* AuSnSb in Pmn2_1, #31: r2SCAN ΔE_f -0.1 eV atom⁻¹
* Hf2CuH2 in I4/mmm: LDA ΔE_f -0.5 eV atom⁻¹